With PBEsol, we obtain for the band of the Si-Si stretch of Si bonded to two Si (mixed with the motion of the slab's own bonds; one mode per cell) at the reacting site after the step SiH2* → Si* + H2(g) (bridging the two atoms of one dimer (Si and Si)) on otherwise unpassivated Si(001)-2×1 surface (in-plane cell area of 2.4 nm²) (remark: the product may have lower forms) a mean bond distance of the stretching bonds of 2.324 Å.
With r²SCAN+rVV10, we obtain for the band of the antisymmetric C-H stretch of CH3 bonded to Si (4 modes per cell) at the reacting site before the step O-H* + O-SiMe2(NMe2)* → (O)2SiMe2* + HNMe2 (earlier: SiMe2(NMe2)2 binds at O-H and loses NMe2 as HNMe2) on a-SiO2 surface at a coverage of 4.1 OH/nm² (in-plane cell area of 1.5 nm²) (remark: one small patch, and a learned potential made the glass) a mean bond distance of the stretching bonds of 1.094 Å and a longitudinal Cartesian force constant between the bonded atoms of 30.1 eV/Å².